First-principles data

| compound | space group | system | functional | remark | result |
|---|---|---|---|---|---|
| ZnxPb1−xSe (x = 0.629) | F-43m, no. 216 | random mixed crystal | DFT (r2SCAN) | The cell didn't keep the structure that is given, since its atoms moved up to 1.5 Å from their sites and it was strained by 8%, so its values are those of a distorted form | ΔHf -0.66 eV/atom |
| strontium nitride fluoride | Fd-3m, no. 227 | (100) slab, Sr-terminated, with NF beneath | DFT (r2SCAN) | - | perpendicular relaxation of the outermost strontium atoms away from the slab's central plane -0.05 Å |
| tungsten(VI) dichloride dioxide | Pmc21, no. 26 | hydrogen at an interstitial site (H_i) | r2SCAN+rVV10 with HSE06 band edges | further charges may be stable | unpaired-spin count for q = +1 0.00; unpaired-spin count for q = 0 1 |
| ErSi2 | P6/mmm | (0001) surface, ending in Er over 2 Si | DFT (r2SCAN) | - | WF 3.70 eV |
| C2H4O6P2Sn2 | P21/c, no. 14 | (010) slab, O-terminated, with O and Sn beneath, from the bulk band edges | r2SCAN+rVV10 | - | VBM depth below vacuum 5.53 eV |
| CaNi3 | R-3m | neutral Ca vacancy, site 6c at 0 0 0.14, Ca-rich | DFT (r2SCAN) | - | ΔEf 2.09 eV |
| Ce2SiI2 | P-3m1, no. 164 | - | r2SCAN+rVV10 | - | monolayer thickness t (top to bottom atomic plane) 7.42 Å; single-layer strain on separation from the parent crystal 0.0 %; stacking period per layer in the parent crystal 10.83 Å; minimum interatomic separation between neighbouring layers 4.26 Å |
| strontium cobalt silicide (SrCoSi) | P4/nmm, no. 129 | (001) slab, Sr-terminated, with Si beneath | r2SCAN+rVV10 | - | cleavage energy 55.5 meV Å⁻²; mean of the two principal surface stresses (tension positive) 0.0 N/m |
| SrSnSiS4 | P21/m | (001) surface, ending in Sn over S, from the bulk band edges | DFT (r2SCAN) | - | CBM depth below vacuum 3.80 eV |
| In3AsSe3 | Cm | Cl on Se's site, site 2a at 0.18 0 0.09 | r2SCAN+rVV10 with HSE06 band edges | - | (+/0) CTL above the VBM 0.89 eV; (+/0) CTL below the CBM 0.01 eV |
| potassium iron oxide (K3FeO3) | C2/m, no. 12 | (001) slab, terminated by half a layer of K, with K beneath, from the bulk band edges | hybrid DFT (HSE06) | The ionisation energy lies outside the usual range, so it may be wrong | VBM depth below vacuum 2.35 eV |
| monoclinic zirconium dioxide | P21/c, no. 14 | germanium–carbon defect pair (Ge_Zr–C_O) | hybrid DFT (HSE06) | the host may rearrange around C_O–Ge_Zr(+6); C_O–Ge_Zr(+6) may not be converged | (6+/4+) CTL above the VBM 1.77 eV; (6+/4+) CTL below the CBM 3.43 eV |
| Ca3Zn2Al4 | C2/m | (100) surface, ending in Al over Al | DFT (r2SCAN) | - | WF 3.72 eV |
| BN | - | O migration by the interstitial mechanism, hexagonal, charge 0 | RPA+ on HSE06's orbitals | this method missed its lab check | Em in the (0 0 1) plane 0.79 eV |
| Cu2MgSiTe3S | Cm, no. 8 | (11-1) slab, terminated by half a layer of Mg, with Te beneath, from the bulk band edges | hybrid DFT (HSE06) | - | VBM depth below vacuum 5.25 eV |
| rubidium thallium iodide (Rb3Tl2I5) | C2/m, no. 12 | vacancy on the iodine sublattice (V_I), 2c site (0, 0, 0.5), most favorable growth conditions for this defect | r2SCAN+rVV10 with HSE06 band edges | - | formation energy with the Fermi level at midgap 0.81 eV |
| rhombohedral LAO | R-3c, no. 167 | hafnium–hafnium defect pair (Hf_Al–Hf_Al) | hybrid DFT (HSE06) | - | pair binding energy (positive if bound) for Hf_Al^• + Hf_Al^• ⇌ (Hf_Al-Hf_Al)^•• -0.24 eV |
| cubic K2SnBr6 | Fm-3m | (110) surface, ending in half a plane of Br over K2SnBr2, from the bulk band edges | r2SCAN+rVV10 | - | VBM depth below vacuum 6.98 eV |
| MgFeCrO4 | Imma | (110) surface, ending in half a plane of Mg over 2 O, from the bulk band edges | r2SCAN+U | - | CBM depth below vacuum 3.47 eV |
| cubic SrHfO3 | Pm-3m | (100) surface, ending in HfO2 over SrO and, on the other side, ending in SrO over HfO2 | DFT (r2SCAN) | - | average surface energy 1.25 J/m²; height of occupied surface states above the valence-band maximum (VBM) 0.39 eV; E_CBM − ESS (lowest unoccupied surface state) 0.43 eV; isotropic part of the mean tensile surface stress 1.5 N/m |
| Y4GeO8 | Pnma, no. 62 | germanium interstitial (Ge_i) | r2SCAN with HSE06 band edges | further charges may be stable | zero-phonon line energy E_ZPL for capture of a hole by the defect with charge +3 2.53 eV; relaxation energy E_rel (hole capture, initial charge +3) 1.74 eV; mean energy of the phonons coupled to hole capture by a centre of charge +3 51 meV; classical activation energy for non-radiative capture of a hole by the defect with charge +3 0.09 eV |
| C4H8Cl2NpO3 | C2/c | (001) surface, ending in HCl over H, from the bulk band edges | r2SCAN+rVV10 | - | CBM depth below vacuum 6.18 eV |
| BaZn2 | C2/c | (20-1) surface, ending in Zn over Ba | DFT (r2SCAN) | - | perpendicular relaxation of the outermost zinc atoms away from the slab's central plane -0.36 Å |
| lanthanum scandium oxide (La3ScO6) | R-3, no. 148 | (11-20) slab, terminated by half a layer of La, with O beneath | DFT (r2SCAN) | - | height of occupied surface states above the valence-band maximum (VBM) 0.11 eV; E_CBM − ESS (lowest unoccupied surface state) 1.90 eV; mean of the two principal surface stresses (tension positive) 0.4 N/m |